First-principles data

formula  space group  case  method  remark  energy relative to the Imm2 order with 17% unlike pairs [meV/atom]
TaNbP<sub>2</sub>  Imm2  Imm2 order with 33% unlike pairs  rev-vdW-DF2  doubtful: it includes the strain energy of another functional's geometry  -0.404